Calculated properties

DD-PBE0 on HSE06 geometries run on wurtzite ZnO in P63mc, #186, H_i–Cu_Zn center, charge +1, spin 1/2, about Cs symmetry, nucleus: Zn with 4 O at 1.97 to 2.02 Å, 3.56 Å from the atom with the most spin (remark: the isotropic part lacks core polarization) finished: a_iso(⁶⁷Zn) = 0.68 MHz, ⁶⁷Zn anisotropic hyperfine constant b (A∥ = a + 2b) = 0.70 MHz
rev-vdW-DF2 run on surface fragment Al(Me-amd)I2 on the Al/Co-terminated (110) face of CoAl, Me-amd: N,N'-dimethylacetamidinate (remark: an adsorbate has partly split) finished: smallest bond length between Al of the adsorbate and Co of the surface = 2.40 angstrom, shortest Al-Al bond length at the adsorbate/surface interface = 2.85 angstrom, smallest bond length between I of the adsorbate and Co of the surface = 2.57 angstrom, smallest bond length between I of the adsorbate and Al of the surface = 3.08 angstrom, Al–N bond length in the adsorbate = 1.93 angstrom, max. C-N bond length (adsorbate) = 1.45 angstrom
transition-state theory on PBEsol run on lone Rh adatom at a step of Ta(110) whose edge runs along a close-packed row (remark: the same calculation in r2SCAN+rVV10 missed its lab check on barriers) finished: rate constant k(25 °C) per path for descent of the step by hopping = 3.4e-15 s⁻¹, rate constant k(100 °C) per path for descent of the step by hopping = 7.8e-10 s⁻¹, rate constant k(250 °C) per path for descent of the step by hopping = 0.0010 s⁻¹, rate constant k(400 °C) per path for descent of the step by hopping = 2.5 s⁻¹
optB88-vdW//rev-vdW-DF2 run on *RuO(OH) + *H → *RuO + *H2O on Ru(0001) (remark: this method puts whole depositions too far uphill) finished: reaction energy for separately adsorbed reactants and products = 0.79 eV
ωB97M-V//ωB97X-D3(BJ) run on dissociative attachment process e + Mo(CF3)Cl5 → Cl⁻ + Mo(CF3)Cl4 in the gas phase (remark: not checked against measurements) finished: thermodynamic threshold energy at 0 K = -2.34 eV
r2SCAN+rVV10 run on W adatom on porous free-standing graphene lacking one six-atom ring, the 6 dangling-bond edge atoms each capped by one F (remark: this method missed its lab check; the highest hop lies on one face, not in the crossing) finished: saddle-point energy for passing through, measured from the free-atom limit = -0.18 eV, formation energy of the pass-through transition state, referenced to bulk W = 8.17 eV, energy difference between the penetration transition state and an adatom on the pristine sheet, positive if the transition state is higher = 0.41 eV
DFT-PBEsol run on Nb5Ge3 in I4/mcm, r2SCAN structure finished: Sharvin conductance per unit area through the (001) plane = 0.301 ×10¹⁵ S/m², Sharvin conductance per unit area through the (100) plane = 0.351 ×10¹⁵ S/m², Sharvin conductance per unit area through the (110) plane = 0.365 ×10¹⁵ S/m², Sharvin conductance per unit area through the (101) plane = 0.327 ×10¹⁵ S/m², Sharvin conductance per unit area through the (111) plane = 0.339 ×10¹⁵ S/m²
DFT (LDA) run on monoclinic P21/c Hf0.5Zr0.5O2 co-doped with Lu (12.5%) and Ta (12.5%) on the cation sublattice, fully relaxed Hf12Zr12Lu4Ta4O64 supercell, one special quasi-random structure (remark: not checked against measurements) finished: short lattice constant of the pseudocubic cell = 5.064 angstrom, length of the middle pseudocubic axis = 5.166 angstrom, longest pseudocubic axis = 5.220 angstrom
DFT-HSE06 run on Cl-for-O substitution in amorphous In-Zn oxide with 2 In to every 1 Zn, O site initially coordinated by four In (2.10, 2.18, 2.26, 2.26 Å), Fermi level at the CBM, chemical potentials from ½Cl2 and ½O2 (remark: a learned potential made the glass; not checked against measurements; one site in one model; the ion has left its site, so it's more like an interstitial near a neutral vacancy) finished: formation energy at charge -1 = 2.77 eV
optB88-vdW//rev-vdW-DF2 run on HCl_ad on the NiSi(111) facet terminated by both Ni and Si and already bearing O adatoms at an areal density of 10.4 nm⁻², in-plane cell area 1.16 nm² (remark: the same calculation in rev-vdW-DF2 missed its lab check on clean surfaces; the surface itself rearranges; the layer rearranges into a lower form than its reference; the layer has a lower arrangement that the search missed; the search may have missed a lower arrangement of the layer; may include a further rebuilding of the surface; it binds differently on the clean surface) finished: coverage-induced change in adsorption energy from the clean surface (positive if weaker) = -0.03 eV
rev-vdW-DF2 run on CH3CH2C(O)CHCCHCH adsorbed on Ir(211) finished: smallest bond length between C of the adsorbate and Ir of the surface = 2.00 angstrom, smallest bond length between O of the adsorbate and Ir of the surface = 2.11 angstrom, length of the longest C-C bond within the adsorbed species = 1.52 angstrom, C–O bond length in the adsorbate = 1.28 angstrom
r2SCAN + defect scattering theory run on Al3Sc in Pm-3m, Cl on Al's site (remark: not checked against measurements) finished: dilute-limit defect resistivity per at.% = 24.1 μΩ cm per at.%
DFT-r2SCAN run on fcc Rh Σ9 (221)[1-10] symmetrical tilt grain boundary with Cl impurity, Γ = 1/0.87 atoms/nm² (remark: not checked against measurements; the host has moments that may be an artifact) finished: surface binding energy of the solute relative to a substitutional site in bulk Rh, negative for binding, for the site inherited from the cleaved boundary = -4.21 eV
r2SCAN on HSE06 geometries run on B1 MgO, N_O, charge 0, spin 1/2, about D3d symmetry, nucleus: O with 6 Mg at 2.08 to 2.11 Å, 3.01 Å from the atom with the most spin, mean of 6 alike (remark: in a test radical the isotropic part was over 25% off the all-electron value) finished: isotropic hyperfine parameter a for ¹⁷O = 1.96 MHz, uniaxial hyperfine constant b of the oxygen-17 nucleus (A∥ = a + 2b) = -0.08 MHz
HSE06 on r2SCAN+rVV10 geometries run on (110) SrO/BaO superlattice in the rock-salt structure, 2 and 1 cation planes in turn, stress-free, space group Immm (remark: not checked against measurements) finished: calculated energy gap = 3.93 eV
r2SCAN+rVV10 run on Mg-Mo co-doped wurtzite GaN with 25% Mg and 8.33% Mo on the cation sites, fully relaxed Ga32Mg12Mo4N48 supercell, one special quasi-random structure finished: volumetric mass density = 5.198 g/cm3